Calculated properties

hydroxylated (0001) slab of wurtzite ZnO (bridging OH: 5.6 nm⁻²), O atom (bonded to H and C, and to Zn of the surface; donating an H bond to O) of intact adsorbed iPrOH, adsorbate coverage of 0.92 per nm²; PBEsol ΔSCF on r2SCAN+rVV10 geometries (remark: not checked against measurements; the slab has an unscreened polarization field; at best metastable, as a reacted form is lower; a bond of the surface opens); core-level O 1s binding-energy shift (relative to O bonded to H and C in gaseous iPrOH) -3.21 eV
OH-terminated amorphous Al2O3 (7.2 OH nm⁻²), O atom (in a molecule with no bond to the surface; bonded to C; one of 3 alike) of intact adsorbed tricarbonyl(1,3-cyclohexadiene)ruthenium, adsorbate coverage of 0.90 per nm²; HSE06 ΔSCF on r2SCAN+rVV10 geometries (remark: not checked against measurements; one small patch, and a learned potential made the glass; the surface is metastable, as it has a lower form); core-level O 1s binding-energy shift (relative to O bonded to C in gaseous Ru(chd)(CO)3) -0.27 eV
a-InZnO (In:Zn = 2:1), O atom (neighbours Zn at 1.95 Å (which has 4 O), Zn at 1.99 Å (4 O), In at 2.14 Å (5 O), In at 2.52 Å (6 O); 3.9 Å from the defect) at an O vacancy (charge +2; the missing O was bonded to 4 In; nearest metals In at 2.3 Å, In at 2.4 Å, In at 2.5 Å, In at 2.8 Å and Zn at 3.4 Å); HSE06 ΔSCF on r2SCAN geometries (remark: not checked against measurements; a learned potential made the glass; without the cell's charged background, about 0.2 eV higher per unit of positive charge); core-level O 1s binding-energy shift (relative to its element's mean in the defect-free film) 0.14 eV
bare Si0.5Ge0.5(100), with buckled dimers (p(2×2)), O atom (in OH; bonded to H, and to Si and Ge of the surface) of reacted H2O2 (split into OH (on Ge and Si) and OH (on Si)), coverage 0.82 per nm²; PBEsol ΔSCF on r2SCAN+rVV10 geometries (remark: not checked against measurements; one random arrangement of the alloy; other products may be lower); core-level O 1s binding-energy shift (relative to O bonded to H and O in gaseous H2O2) -2.93 eV
amorphous In-Ga-Zn-O (In:Ga:Zn = 1:3:2), O atom (neighbours Ga at 1.92 Å (which has 4 O), Ga at 1.94 Å (4 O), Zn at 2.01 Å (3 O), Zn at 2.07 Å (4 O); 3.51 Å from the defect) at an O vacancy holding one H (charge +1; as H on metal; the missing O was bonded to 1 Ga and 3 Zn; nearest metals Zn at 1.9 Å, Zn at 1.9 Å, Ga at 2.4 Å, Zn at 3.0 Å and Ga at 3.4 Å); HSE06 ΔSCF on r2SCAN geometries (remark: not checked against measurements; a learned potential made the glass; without the cell's charged background, about 0.2 eV higher per unit of positive charge); core-level O 1s binding-energy shift (relative to its element's mean in the defect-free film) 0.90 eV
amorphous In-Ga-Zn oxide (In:Ga:Zn = 1:4:1), O atom (neighbours Ga at 1.84 Å (which has 4 O), Ga at 1.87 Å (5 O), In at 2.19 Å (5 O)), defect-free, quenched sample 4; HSE06 ΔSCF on r2SCAN geometries (remark: not checked against measurements; a learned potential made the glass); core-level O 1s binding-energy shift (relative to its element's mean in the defect-free film) 0.08 eV
underdense amorphous InGaZnO4 of density 5.53 g/cm³, O atom (neighbours Ga at 1.82 Å (which has 4 O), In at 2.13 Å (3 O), In at 2.20 Å (6 O); 2.95 Å from the defect) at an O vacancy with one H 2.7 Å away (charge -1; as H on metal; the missing O was bonded to 2 In and 1 Zn; the metals nearest to the vacant site are Zn at 1.7 Å, In at 1.7 Å, In at 2.3 Å, Zn at 3.2 Å and In at 3.3 Å); HSE06 ΔSCF on r2SCAN geometries (remark: not checked against measurements; a learned potential made the glass; metals trap two of the electrons, and in HSE06 such forms are almost never as stable as charge +1; without the cell's charged background, about 0.2 eV higher per unit of positive charge); core-level O 1s binding-energy shift (relative to its element's mean in the defect-free film) -0.36 eV
a-GaZnO (Ga:Zn = 5:1), O atom (neighbours Ga at 1.87 Å (which has 5 O), Zn at 1.90 Å (3 O), Ga at 1.92 Å (6 O)), quenched, defect-free, sample ID 4; HSE06 ΔSCF on r2SCAN geometries (remark: not checked against measurements; a learned potential made the glass); core-level O 1s binding-energy shift (relative to its element's mean in the defect-free film) -0.34 eV